DFT results

At the hybrid DFT (HSE06) level, monoclinic LiScZrO4 in P2/c shows a calculated band-gap energy of 5.79 eV.
At the DFT (r2SCAN) level, Gd2Fe6Be11 in R-3m shows a calculated band-gap energy of 0.00 eV.
At the DFT (r2SCAN) level, YbMgGa in P-62m shows a density of 6.46 g/cm^3, an energy above the lowest-energy combination of other phases of -54 meV per atom, a cohesive energy (E_coh) of 2.65 eV per atom and a N(E_F) of 1.09 per eV per atom.
At the r2SCAN+rVV10 level, tetragonal ThCuPO in P4/nmm shows a mean atomic volume of 15.6 Å³ per atom.
According to DFT (LDA), VAu3 in P4/mmm has a maximum local magnetic moment of 0.93 μ_B, a net magnetization of 0.00 T, a magnitude of the spin polarization at the Fermi level of 0.0 % and a FM stabilisation energy against the most favourable competing order of -11 meV per magnetic atom.
At the PBEsol, harmonic level, NaLuO2 in I41/amd shows a softest optical mode frequency at q = 0 in GGA-PBEsol (negative if unstable) of 87 cm-1, an ω_max(Γ) (PBEsol, no NAC) of 433 cm-1, a lowest cell-doubling zone-boundary phonon frequency from PBEsol (imaginary frequencies given as negative) of 71 cm-1, a PBEsol frequency of the most unstable phonon mode (negative, or 0 if no mode is unstable) of 0 cm-1, a highest phonon frequency calculated with PBEsol of 564 cm-1 and a mean vibrational frequency calculated with the PBEsol functional of 285 cm-1.
At the r2SCAN+U level, VReBr3Cl3 in P3 shows a mean atomic volume of 27.5 Å³ per atom.
According to DFT (r2SCAN), orthorhombic W3BC in Cmcm has a G-modulus of 172.4 GPa and a modulus of elasticity in tension of 445 GPa.
According to r2SCAN+rVV10, triclinic CuScWCl7 in P-1 has a ΔH_f of -1.52 eV per atom.
According to hybrid DFT (HSE06), Sr2SbI in R-3m has a calculated band-gap energy of 1.81 eV.
At the DFT (r2SCAN) level, ScNi3B in Pm-3m shows a bulk modulus K of 179 GPa.
According to r2SCAN+U, orthorhombic Li2NiSiO4 (lithium nickel silicate) in Fmm2 has a ΔH_f of -2.35 eV per atom.
At the spin-polarised G0W0 from HSE06 (with PBE+U's spin-orbit coupling added) level, grimaldiite (chromium oxyhydroxide) in R-3m (start: HSE06) shows a SOC-corrected G₀W₀ bandgap (HSE06 starting point) of 5.58 eV, an exchange splitting of the conduction band minimum from G0W0 on top of HSE06 including spin-orbit coupling of 0.00 eV and an offset of the lowest unoccupied d level above the conduction band edge from HSE06-based G₀W₀ including spin-orbit coupling of 0.00 eV.
According to DFT-PBE, rhombohedral ZrBr (zirconium monobromide) in R3m has a density of 5.09 g/cm^3, an energy above the lowest-energy combination of other phases of 207 meV per atom, a cohesive energy (E_coh) of 4.60 eV per atom and a N(E_F) of 0.50 per eV per atom.
Experimentally, PbF2 (orthorhombic, Pnma) has a formation enthalpy of -2.294 eV/atom. According to DFT-PBEsol, hexagonal PbF2 (lead fluoride) in P-62c has a ΔH_f of -2.31 eV per atom.
According to hybrid DFT (HSE06), monoclinic HgPdO2 in C2/m has a mean atomic volume of 15.1 Å³ per atom.